Computed values

According to optB86b-vdW, In at the Hg position (In_Hg) (site 2 of 2) in monoclinic ordered Cd0.2Hg0.8Te in Cm (1/12 substitution) (remark: doubtful: it includes the strain energy of another functional's geometry) has a substitution energy E_sub of -0.09 eV. According to PBEsol, Cd at the Ga position (Cd_Ga) (site 2 of 3) in monoclinic ordered In0.4Ga0.6P0.6As0.4 in Cm (1/9 substitution) (remark: doubtful) has a substitution energy E_sub of 0.88 eV. At the AM05 level, Br at the S position (Br_S) (site 2 of 2) in monoclinic ordered CdS0.75Se0.25 in C2/m (1/12 substitution) (remark: doubtful: it includes the strain energy of another functional's geometry) shows a substitution energy E_sub of -0.47 eV. According to PBEsol, In at the Cd position (In_Cd) in hexagonal Mg2Ag3Cd3 in P-6m2 (1/9 substitution) has a substitution energy E_sub of 0.10 eV.